Calculated properties

a-InGaZnO (In:Ga:Zn = 2:1:3), random atom, undefected | HSE06 ΔSCF on r2SCAN geometries (remark: not checked against measurements; a learned potential made the glass) | In 3d BE shift vs. the defect-free film's In mean (average of 14 sites) -0.05 eV | lowest In 3d core-level shift among 14 sites, relative to the mean In 3d binding energy of the defect-free film -0.74 eV | In 3d binding energy minus its mean over In atoms in the defect-free film, highest of 14 sites 0.30 eV | 1σ of the In 3d CLS (N = 14 sites) 0.30 eV | average In 3d chemical shift for indium bonded to 5 O (4 sites, relative to the mean indium binding energy in the defect-free film) 0.09 eV | average In 3d chemical shift for indium bonded to 6 O (9 sites, relative to the mean indium binding energy in the defect-free film) -0.10 eV